cubic Hf4N [Pm-3m] was studied in DFT-LDA, where its density of states within about 0.2 eV of the Fermi level equals 0.761 states/eV per atom.
Within r²SCAN, Hf2N [R-3m] is found to have a density of states within about 0.2 eV of the Fermi level of 0.683 states/eV per atom, a mean Fermi velocity of 4.044 10⁵ m/s, an elastic constant C11 of 334.2 GPa, an elastic constant C12 of 109.5 GPa, an elastic constant C13 of 103.3 GPa and an elastic constant C33 of 332.5 GPa.